Simulation summary

Crystal  Space group  Functional  Spectral width of the indefinite-permittivity range [eV]  Average interband dielectric loss factor ε″ over the 800–2500 nm band
orthorhombic SrZn$_{7}$Al$_{5}$  Imm2  r²SCAN  0.00  78
monoclinic Y$_{3}$Sc$_{4}$S$_{8}$  C2/m  r²SCAN  0.00  5.2
trigonal Ca$_{3}$Au$_{4}$Zn$_{2}$In$_{2}$  P$\bar{3}$m1  r²SCAN  0.00  32
monoclinic Zr$_{2}$RhCu  P2$_{1}$/m  r²SCAN  0.00  44
Ba2IrPdAl4  Amm2  r²SCAN  0.00  33
Mg3Cu8Ge  R3m  r²SCAN  0.00  57
Ba2CuGa7  P4mm  r²SCAN  0.00  30
rhombohedral CaAgAu$_{4}$In$_{2}$  R$\bar{3}$m  r²SCAN  0.00  45